We ran PET-OMat-S (machine-learned potential) on Ta₂Al (No. 139) and found that its K0 is 164 GPa.
When CdAuF₅ (No. 2) (same cell size and shape as CaAuF₅) is calculated with r²SCAN, the K0 is 21 GPa.
When GaAlO₃ (No. 160) is calculated with MACE-MPA-0 (machine-learned potential), the K0 is 202 GPa.
When K₂CdSnCl₆ (No. 146) is calculated with PBEsol, the K0 is 28 GPa.
When FeRhCu₂ (No. 123) is calculated with PBEsol, the K0 is 191 GPa.
We ran PET-OMat-S (machine-learned potential) on Ti8Fe6CoIr (I4/mmm) and found that its K0 is 180 GPa.
When Fe₃Si (No. 225) is calculated with PBEsol, the K0 is 227 GPa.
We ran MACE-MPA-0 (machine-learned potential) on Cd₃BeS₂Te₂ (No. 6) and found that its K0 is 46 GPa.
When Sc3Pt4Zn2 (C2/m) is calculated with r²SCAN, the K0 is 127 GPa.
When Rh₇Pt (No. 42) is calculated with PET-OMat-S (machine-learned potential), the K0 is 253 GPa.
When La₂Pd₂O₇ (No. 227) is calculated with PET-MAD-S 1.6 (machine-learned potential), the K0 is 177 GPa.
When BaCa3O4 (Pm-3m) is calculated with PBEsol+D3, the K0 is 104 GPa.